Computed values

At the scalar-relativistic r2SCAN level, an isolated neutral Na–Cs atom pair (lowest state identified, spin-unrestricted SCF) shows a net number of unpaired spins (3.25 Å apart) of 0.00.